DFT results

Within transition-state theory on HSE06-D3(BJ)//r²SCAN+rVV10, the reaction O-H* + Hf(MeCp)2Me(OMe) → O-Hf(MeCp)2Me* + MeOH (Hf(MeCp)2Me(OMe) = methoxo(methyl)bis(methylcyclopentadienyl)hafnium) on methylated amorphous SiO2 (a model of SiOCH), with 2.8 Si-CH3 and 1.4 OH per nm² (1.45 nm² cell, gas at 10 Pa) (remark: r2SCAN+rVV10 missed its lab check on sticking probabilities; one patch of a glass that a learned potential made; the slab may have a lower form) is found to have a base-10 logarithm of the per-site net rate in s⁻¹ at 150 °C, assuming no competing reactions of 2.8, a base-10 logarithm of the per-site net rate in s⁻¹ at 250 °C, assuming no competing reactions of 1.4, a base-10 logarithm of the per-site net rate in s⁻¹ at 350 °C, assuming no competing reactions of 0.5 and a base-10 logarithm of the per-site net rate in s⁻¹ at 450 °C, assuming no competing reactions of -0.2.
Within transition-state theory on rev-vdW-DF2//r²SCAN+rVV10, the reaction Hf(NMe2)4 → C8H23HfN4* + H* (by C-H scission; Hf(NMe2)4 = tetrakis(dimethylamido)hafnium) at a full inhibitor layer of butylamine (bound by BuNH2 → C4H10N* + ½ H2; 6.1 per nm²), less one molecule per cell, on clean Cu(111) (1.48 nm² slab cell, gas phase at 10 Pa) (remark: not checked against measurements; a product has no bond to the surface, and might desorb; assumes that the H is carried off; with estimated vibrations) is found to have a base-10 logarithm of the per-site net rate in s⁻¹ at 150 °C, assuming no competing reactions of -33.3, a base-10 logarithm of the per-site net rate in s⁻¹ at 250 °C, assuming no competing reactions of -28.0 and a base-10 logarithm of the per-site net rate in s⁻¹ at 350 °C, assuming no competing reactions of -24.3.
Within transition-state theory on rev-vdW-DF2//r²SCAN+rVV10, the reaction CoCp2 → Co(C5H5)* + C5H5* (CoCp2 = bis(cyclopentadienyl)cobalt) on Cu2O(100) with 5.6×10¹⁴ cm⁻² bridging OH (copper native oxide model) (1.43 nm² slab cell, gas phase at 10 Pa) (remark: this method missed its lab check on sticking probabilities; a higher saddle may lie on the way; a lower path may exist; a spin crossing wasn't calculated; its electronic state is in doubt; the product can fall back, so it assumes a further step that takes 1 s; with estimated vibrations) is found to have a base-10 logarithm of the per-site net rate in s⁻¹ at 150 °C, assuming no competing reactions of -27.1, a base-10 logarithm of the per-site net rate in s⁻¹ at 250 °C, assuming no competing reactions of -24.6, a base-10 logarithm of the per-site net rate in s⁻¹ at 350 °C, assuming no competing reactions of -22.9 and a base-10 logarithm of the per-site net rate in s⁻¹ at 450 °C, assuming no competing reactions of -21.7.
Within transition-state theory on r²SCAN+rVV10, the reaction RuCp2 → C10H9Ru* + H* (by C-H scission, with the H going to the surface's N; RuCp2 = bis(cyclopentadienyl)ruthenium) at a full inhibitor layer of ethanol (bound by EtOH → C2H5O* + ½ H2; 6.7 per nm²), less one molecule per cell, on bare TiN(100) (1.78 nm² cell, gas at 10 Pa) (remark: not checked against measurements; a lower path may exist; its electronic state is in doubt; the product can fall back, so it assumes a further step that takes 1 s; with estimated vibrations) is found to have a base-10 logarithm of the per-site net rate in s⁻¹ at 150 °C, assuming no competing reactions of -29.3, a base-10 logarithm of the per-site net rate in s⁻¹ at 250 °C, assuming no competing reactions of -26.0 and a base-10 logarithm of the per-site net rate in s⁻¹ at 350 °C, assuming no competing reactions of -23.8.
Within transition-state theory on optB88-vdW//r²SCAN+rVV10, the reaction HfCp(NMe2)3 → C11H22HfN3* + H* (by C-H scission; HfCp(NMe2)3 = (cyclopentadienyl)tris(dimethylamido)hafnium) at a full inhibitor layer of 1-hexyne (bound by BuCCH → C6H9* + ½ H2; 5.4 per nm²) on clean W(110) (1.48 nm² slab cell, gas phase at 10 Pa) (remark: not checked against measurements; from a constrained structure, not a true saddle; the final products' energy is unknown; with estimated vibrations) is found to have a base-10 logarithm of the per-site net rate in s⁻¹ at 150 °C, assuming no competing reactions of -61.2, a base-10 logarithm of the per-site net rate in s⁻¹ at 250 °C, assuming no competing reactions of -50.8 and a base-10 logarithm of the per-site net rate in s⁻¹ at 350 °C, assuming no competing reactions of -43.8.
The reaction Ru(tmm)(CO)3 → Ru(tmm)(CO)2* + CO* (Ru(tmm)(CO)3 = tricarbonyl(trimethylenemethane)ruthenium) at a full inhibitor layer of (dimethylamino)trimethylsilane (bound by SiMe3(NMe2) → SiC5H14N* + ½ H2; 1.9 per nm²) on clean Ru(0001) (1.57 nm² slab cell, gas phase at 10 Pa) was studied in transition-state theory on r²SCAN+rVV10 (remark: not checked against measurements; from a constrained structure, not a true saddle; the inhibitors move aside, over an unknown barrier; the top may be a constrained point on the way into the layer; with estimated vibrations), where its base-10 logarithm of the per-site net rate in s⁻¹ at 150 °C, assuming no competing reactions equals -10.4, its base-10 logarithm of the per-site net rate in s⁻¹ at 250 °C, assuming no competing reactions equals -8.8 and its base-10 logarithm of the per-site net rate in s⁻¹ at 350 °C, assuming no competing reactions equals -7.6.
The reaction O-H* + Hf(NMe2)4 → O-Hf(NMe2)3* + HNMe2 (Hf(NMe2)4 = tetrakis(dimethylamido)hafnium) at a full inhibitor layer of hexamethyldisilazane (bound by SiMe3(NHSiMe3) + H* → SiC3H9* + SiC3H11N; 2.5 per nm²) on non-crystalline HfO2 with 6.7 surface OH groups per square nanometer (1.19 nm² slab cell, gas phase at 10 Pa) was studied in transition-state theory on optB88-vdW//r²SCAN+rVV10 (remark: not checked against measurements; a surface atom is drawn up, over an unknown barrier; one patch of a glass that a learned potential made; the top may be a constrained point on the way into the layer; with estimated vibrations), where its base-10 logarithm of the per-site net rate in s⁻¹ at 150 °C, assuming no competing reactions equals -10.2, its base-10 logarithm of the per-site net rate in s⁻¹ at 250 °C, assuming no competing reactions equals -9.3 and its base-10 logarithm of the per-site net rate in s⁻¹ at 350 °C, assuming no competing reactions equals -8.7.
Within transition-state theory on optB88-vdW//r²SCAN+rVV10, the reaction MoCl5 → MoCl4* + Cl* at a full inhibitor layer of 1-hexyne (bound by BuCCH → C6H9* + ½ H2; 5.9 per nm²), less one molecule per cell, on clean Mo(110) (1.54 nm² slab cell, gas phase at 10 Pa) (remark: not checked against measurements; from a constrained structure, not a true saddle; other bonds change too; the adsorbed precursor is ionized, so this holds only at about one per cell; the inhibitors move aside, over an unknown barrier; the product can fall back, so it assumes a further step that takes 1 s; the rate leaves out the wait in a deeper state, so may be far too fast; the top may be a constrained point on the way into the layer; with estimated vibrations) is found to have a base-10 logarithm of the per-site net rate in s⁻¹ at 250 °C, assuming no competing reactions of 1.8, a base-10 logarithm of the per-site net rate in s⁻¹ at 400 °C, assuming no competing reactions of -1.8 and a base-10 logarithm of the per-site net rate in s⁻¹ at 550 °C, assuming no competing reactions of -4.0.
Within transition-state theory on rev-vdW-DF2//r²SCAN+rVV10, the reaction [C6H4S]H* + RuO4 → [C6H4S]ORuO2(OH)* at a full inhibitor layer of benzenethiol (bound by PhSH + NH2* → C6H5S* + NH3; 3.4 per nm²) on amorphous Si3N4, surface groups: 4.3 NH2/nm² + 4.3 NH/nm² (1.16 nm² slab cell, gas phase at 10 Pa) (remark: not checked against measurements; its edge-sharing tetrahedra may be unusually reactive; one patch of a glass that a learned potential made; the slab has a lower form; with estimated vibrations) is found to have a base-10 logarithm of the per-site net rate in s⁻¹ at 150 °C, assuming no competing reactions of -4.4, a base-10 logarithm of the per-site net rate in s⁻¹ at 250 °C, assuming no competing reactions of -3.5 and a base-10 logarithm of the per-site net rate in s⁻¹ at 350 °C, assuming no competing reactions of -3.1.
The reaction O-H* + BCl3 → O-BCl2* + HCl on amorphous Si2N2O (1.7 NH2/nm², 3.4 OH/nm², 3.4 NH/nm²) (1.18 nm² slab cell, gas phase at 10 Pa) was studied in transition-state theory on optB88-vdW//r²SCAN+rVV10 (remark: r2SCAN+rVV10 missed its lab check on sticking probabilities; a lower path may exist; a proton moves first, over the path's highest saddle; includes a surface proton's move; its edge-sharing tetrahedra may be unusually reactive; one patch of a glass that a learned potential made; the adsorbed by-product has given its proton to another atom; the slab has a lower form), where its base-10 logarithm of the per-site net rate in s⁻¹ at 150 °C, assuming no competing reactions equals 4.4, its base-10 logarithm of the per-site net rate in s⁻¹ at 250 °C, assuming no competing reactions equals 4.3, its base-10 logarithm of the per-site net rate in s⁻¹ at 350 °C, assuming no competing reactions equals 4.3 and its base-10 logarithm of the per-site net rate in s⁻¹ at 450 °C, assuming no competing reactions equals 4.2.
The reaction O-H* + MoCl5 → O-MoCl4* + HCl at a full inhibitor layer of CF3COOH (bound by CF3COOH + OH* → C2O2F3* + H2O; 3.6 per nm²) on amorphous Al2O3 with 7.2 OH per nm² (1.11 nm² cell, gas at 10 Pa) was studied in transition-state theory on optB88-vdW//r²SCAN+rVV10 (remark: not checked against measurements; one patch of a glass that a learned potential made; the slab has a lower form; with estimated vibrations), where its base-10 logarithm of the per-site net rate in s⁻¹ at 250 °C, assuming no competing reactions equals -14.2, its base-10 logarithm of the per-site net rate in s⁻¹ at 400 °C, assuming no competing reactions equals -11.6 and its base-10 logarithm of the per-site net rate in s⁻¹ at 550 °C, assuming no competing reactions equals -9.9.
The reaction HfCp2Me2 → C12H15Hf* + H* (by C-H scission; HfCp2Me2 = bis(cyclopentadienyl)dimethylhafnium) on bare C54-TiSi2(001) (1.57 nm² cell, gas at 10 Pa) was studied in transition-state theory on r²SCAN+rVV10 (remark: this method missed its lab check on sticking probabilities; a lower, reacted state exists; assumes that the H is carried off; other bonds change too; the slab has a lower form), where its base-10 logarithm of the per-site net rate in s⁻¹ at 150 °C, assuming no competing reactions equals 4.1, its base-10 logarithm of the per-site net rate in s⁻¹ at 250 °C, assuming no competing reactions equals 4.1, its base-10 logarithm of the per-site net rate in s⁻¹ at 350 °C, assuming no competing reactions equals 4.0 and its base-10 logarithm of the per-site net rate in s⁻¹ at 450 °C, assuming no competing reactions equals 3.9.
Within transition-state theory on optB88-vdW//r²SCAN+rVV10, the reaction aniline → NHPh* + H* (by N-H scission) on bare RuO2(110) (1.18 nm² cell, gas at 10 Pa) (remark: r2SCAN+rVV10 missed its lab check on sticking probabilities; its electronic state is in doubt; r2SCAN+rVV10's magnetism here may be an artefact; the product can fall back, so it assumes a further step that takes 1 s) is found to have a base-10 logarithm of the per-site net rate in s⁻¹ at 150 °C, assuming no competing reactions of -0.6, a base-10 logarithm of the per-site net rate in s⁻¹ at 250 °C, assuming no competing reactions of -0.4, a base-10 logarithm of the per-site net rate in s⁻¹ at 350 °C, assuming no competing reactions of -0.3 and a base-10 logarithm of the per-site net rate in s⁻¹ at 450 °C, assuming no competing reactions of -0.2.
Within transition-state theory on r²SCAN+rVV10, the reaction [C4H9S]* + Ru(tmm)(CO)3 → [C4H9S]Ru(tmm)(CO)2* + CO (Ru(tmm)(CO)3 = tricarbonyl(trimethylenemethane)ruthenium) at a full inhibitor layer of butanethiol (bound by BuSH → C4H9S* + ½ H2; 5.4 per nm²), less one molecule per cell, on clean Pt(111) (1.67 nm² slab cell, gas phase at 10 Pa) (remark: not checked against measurements; from a constrained structure, not a true saddle; the true top may be higher; with estimated vibrations) is found to have a base-10 logarithm of the per-site net rate in s⁻¹ at 150 °C, assuming no competing reactions of -27.2, a base-10 logarithm of the per-site net rate in s⁻¹ at 250 °C, assuming no competing reactions of -22.4 and a base-10 logarithm of the per-site net rate in s⁻¹ at 350 °C, assuming no competing reactions of -19.1.
The reaction Ge2H6 → GeH2(GeH3)* + H* on H-passivated Ge(100)-2×1 with each dimer atom bonded to one H (1.28 nm² slab cell, gas phase at 10 Pa) was studied in transition-state theory on HSE06-D3(BJ)//r²SCAN+rVV10 (remark: r2SCAN+rVV10 missed its lab check on sticking probabilities; with estimated vibrations), where its base-10 logarithm of the per-site net rate in s⁻¹ at 150 °C, assuming no competing reactions equals -16.4, its base-10 logarithm of the per-site net rate in s⁻¹ at 250 °C, assuming no competing reactions equals -13.0, its base-10 logarithm of the per-site net rate in s⁻¹ at 350 °C, assuming no competing reactions equals -10.7 and its base-10 logarithm of the per-site net rate in s⁻¹ at 450 °C, assuming no competing reactions equals -9.0.